Calculated properties

Compound	Space group	Case	Functional	Remark	Result
Zr4AsSeS4	Cm	-	optB86b-vdW	doubtful: it includes the strain energy of another functional's geometry	ΔH_mix relative to Zr4AsSe5 (C2/m) and Zr4AsS5 (C2/m) -7.484 meV per atom
ZnMoN2	P63/mmc	-	SG4	-	theoretical lowest direct bandgap 1.520 eV
Co2GaGe2	P-3m1	(0001) surface, 9.4 Å film	DFT (LDA)	-	workfunction 4.63 eV
ZrCo4Ge6	I-42m	(001) surface, 8.5 Å thick	DFT-PBEsol	-	surface formation energy 1.45 J m-2
theta-Al2O3	-	Ag incorporated on the Al sublattice (AgAl) (6-fold site), substituted fraction x = 1/12	PBEsol+SOC	-	total spin moment per cell 1.995 Bohr magnetons; largest on-site spin moment 0.742 Bohr magnetons; largest absolute orbital contribution to an atom's magnetic moment 0.106 Bohr magnetons
MgPbSnSe3	P3m1	(11-20) surface, 6.2 Å thick	WC	-	theoretical lowest direct bandgap 0.600 eV
LiNiF3	R-3	neutral Ni-on-Li antisite, 40-atom cell	BEEF-vdW	doubtful: the moment doesn't fit the electron count, so bands are partly filled on this k-mesh	total spin moment per cell 1.548 Bohr magnetons; largest on-site spin moment 1.618 Bohr magnetons
NaBiHf2O6	C2/m	Lu incorporated on the Hf sublattice (LuHf), substituted fraction x = 1/6	DFT-r2SCAN	-	lattice constant a 10.89 Å; cell length b 5.744 Å; c-axis lattice parameter 5.511 Å; average nearest-neighbor distance at the 5-coordinate dopant site 2.170 Å; volume change per atom -4.270 %
YScAgZn	F-43m	Hg substituting for Zn, 1 in 8	DFT-r2SCAN	-	substitution energy E_sub -0.37 eV
Hf2ZrVS8	P2/m	P substituting for S (next to 2 Hf and 1 V), 1 in 16	rVV10	-	density of states within about 0.4 eV of the Fermi energy 0.195 states/eV per atom; spin polarisation near the Fermi level 61.60 %; total spin moment per cell 1 Bohr magnetons; largest on-site spin moment 0.962 Bohr magnetons
MoNiCu2	P4mm	-	r2SCAN+rVV10	-	density of states within about 0.4 eV of the Fermi energy 0.635 states/eV per atom
TiCo5Al4	P4/mmm	(101) surface, 11.2 Å thick	DFT-PBEsol	doubtful: the cells may be in different spin or electronic states, so their differences needn't come from the stated change	workfunction 4.19 eV
Sr2MgIr4Ge3	P-4m2	neutral Ir vacancy defect (VIr) (site 1 of 3), 30-atom supercell, elemental reference states	SG4	doubtful: it includes the strain energy of another functional's geometry	energy of formation 1.71 eV
GaAl2PSb2	Cm	(010) surface, 4.2 Å thick	DFT (LDA)	-	electron affinity 3.72 eV
GaAl5As2Sb4	P3m1	neutral Ga vacancy, 48-atom cell	Hartree-Fock	-	theoretical largest eigenvalue gap in the neighborhood of the Fermi level 1.606 eV; theoretical E_LUMO − E_HOMO 0.000 eV
SrAu2SnS4	I222	(010) surface, 11.4 Å thick	DFT-r2SCAN	-	ionization energy 5.65 eV